Compound	Symmetry	Functional	Formation energy from the elements [eV/atom]
Ti4NbIn3	P4/mmm, tetragonal	r2SCAN	-0.22